Calculated properties

compound  system  method  remark  result
pair of neutral Cl and Ca atoms in vacuum  lowest electronic state found, head-on collision, vs. center-of-mass energy  scalar-relativistic MP2  not checked against measurements  r_min(E = 3000 eV) 0.2974 Å
pair of neutral Mo and Ba atoms in vacuum  lowest electronic state found, head-on collision, vs. center-of-mass energy  scalar-relativistic r²SCAN  not checked against measurements  r_min(E = 1000 eV) 0.713 Å; r_min(E = 3000 eV) 0.513 Å
pair of neutral Ga and Ir atoms in vacuum  lowest electronic state found, head-on collision, vs. center-of-mass energy  scalar-relativistic LDA  not checked against measurements  r_min(E = 300 eV) 0.887 Å; r_min(E = 1000 eV) 0.664 Å; r_min(E = 3000 eV) 0.4914 Å
pair of neutral Cl and Cu atoms in vacuum  lowest electronic state found, head-on collision, vs. center-of-mass energy  scalar-relativistic ωB97M-V  not checked against measurements  r_min(E = 1 eV) 1.535 Å; r_min(E = 3 eV) 1.474 Å; r_min(E = 10 eV) 1.338 Å; r_min(E = 30 eV) 1.145 Å; r_min(E = 100 eV) 0.895 Å; r_min(E = 300 eV) 0.691 Å
pair of neutral Rh and Sb atoms in vacuum  lowest electronic state found, head-on collision, vs. center-of-mass energy  scalar-relativistic MP2  not checked against measurements; far from CCSD(T), as second order isn't enough  r_min(E = 1 eV) 1.827 Å; r_min(E = 3 eV) 1.770 Å; r_min(E = 10 eV) 1.645 Å
pair of neutral Br and Hg atoms in vacuum  lowest electronic state found, head-on collision, vs. center-of-mass energy  scalar-relativistic LDA  not checked against measurements  r_min(E = 1000 eV) 0.704 Å; r_min(E = 3000 eV) 0.515 Å
pair of neutral Ag and Pt atoms in vacuum  lowest electronic state found, head-on collision, vs. center-of-mass energy  scalar-relativistic PBE0  not checked against measurements; lacks spin-orbit coupling, which matters here  r_min(E = 1 eV) 1.996 Å; r_min(E = 3 eV) 1.899 Å; r_min(E = 10 eV) 1.718 Å; r_min(E = 30 eV) 1.500 Å; r_min(E = 100 eV) 1.232 Å
pair of neutral Na and Ag atoms in vacuum  lowest electronic state found, head-on collision, vs. center-of-mass energy  scalar-relativistic CCSD(T)  not checked against measurements  r_min(E = 1 eV) 1.852 Å; r_min(E = 3 eV) 1.711 Å; r_min(E = 10 eV) 1.481 Å; r_min(E = 30 eV) 1.244 Å; r_min(E = 100 eV) 0.977 Å; r_min(E = 300 eV) 0.727 Å
pair of neutral Cd and Hf atoms in vacuum  lowest electronic state found, head-on collision, vs. center-of-mass energy  scalar-relativistic r²SCAN  not checked against measurements; lacks spin-orbit coupling, which matters here  r_min(E = 1 eV) 2.310 Å; r_min(E = 3 eV) 2.095 Å; r_min(E = 10 eV) 1.793 Å; r_min(E = 30 eV) 1.507 Å; r_min(E = 100 eV) 1.210 Å
pair of neutral Si and Lu atoms in vacuum  lowest electronic state found, head-on collision, vs. center-of-mass energy  scalar-relativistic LDA  not checked against measurements  r_min(E = 1 eV) 1.821 Å; r_min(E = 3 eV) 1.719 Å; r_min(E = 10 eV) 1.523 Å; r_min(E = 30 eV) 1.292 Å; r_min(E = 100 eV) 1.029 Å; r_min(E = 300 eV) 0.784 Å
pair of neutral Ar and La atoms in vacuum  lowest electronic state found, head-on collision, vs. center-of-mass energy  scalar-relativistic LDA  not checked against measurements  r_min(E = 1000 eV) 0.596 Å; r_min(E = 3000 eV) 0.4086 Å
an isolated pair of neutral Mo and Xe atoms  lowest electronic state found, head-on collision, by centre-of-mass energy  scalar-relativistic MP2  not checked against measurements  r_min(E = 1 eV) 2.505 Å; r_min(E = 10 eV) 1.865 Å; r_min(E = 30 eV) 1.577 Å; r_min(E = 100 eV) 1.262 Å; r_min(E = 300 eV) 0.981 Å; r_min(E = 1000 eV) 0.713 Å